{"formula": "Sc2Ru3Ni3C2", "sg": "P-4m2, tetragonal", "xc": "DFT (LDA)", "N(E) within ~0.2 eV of EF [states/eV per atom]": 0.650}